Calculated properties

We ran r2SCAN+rVV10 on La3PN5 in P3m1 and found that its shear modulus G is 36 GPa and its Young's modulus is 97 GPa.
We ran r2SCAN on Cu3Mn3S8 (copper manganese sulfide) in R-3m and found that its shear modulus G is 35 GPa and its Young's modulus is 91 GPa.
We ran r2SCAN on ZrTiAs in I4/mmm and found that its shear modulus G is 77 GPa and its Young's modulus is 197 GPa.
We ran r2SCAN on NiCoS4 (nickel cobalt sulfide) in P21/c and found that its shear modulus G is 70 GPa and its Young's modulus is 171 GPa.
When CaVSiO5 in P21/c is calculated with r2SCAN+U, the shear modulus G is 69 GPa and the Young's modulus is 177 GPa.
We ran r2SCAN on Zr3MoN4 (zirconium molybdenum nitride) in Pm-3m and found that its shear modulus G is 142 GPa and its Young's modulus is 361 GPa.
When sulvanite Cu3NbTe4 in P-43m is calculated with r2SCAN+rVV10, the shear modulus G is 25 GPa and the Young's modulus is 62 GPa.
When Sc4Ni3Si in Pmm2 is calculated with r2SCAN, the shear modulus G is 29 GPa and the Young's modulus is 79 GPa.
We ran r2SCAN on orthorhombic CaNbO3 and found that its shear modulus G is 82 GPa and its Young's modulus is 214 GPa.
We ran r2SCAN on Ca3MgSi2O8 in P21/c and found that its shear modulus G is 56 GPa and its Young's modulus is 143 GPa.
When Ti5NiSb3 in P63/mcm is calculated with r2SCAN, the shear modulus G is 72 GPa and the Young's modulus is 181 GPa.
We ran r2SCAN on Mn5Ga8 intermetallic in R3m and found that its shear modulus G is 28 GPa and its Young's modulus is 74 GPa.
We ran r2SCAN+rVV10 on Ca7Sb3N2 in I4/mmm and found that its shear modulus G is 35.3 GPa and its Young's modulus is 88 GPa.
When InPS4 in I-4 is calculated with r2SCAN, the shear modulus G is 13 GPa and the Young's modulus is 33 GPa.
When KNa2BO3 in Pmmn is calculated with r2SCAN, the shear modulus G is 20 GPa and the Young's modulus is 53 GPa.
When Ca4Se3Cl2 in C2/m is calculated with r2SCAN+rVV10, the shear modulus G is 21 GPa and the Young's modulus is 54 GPa.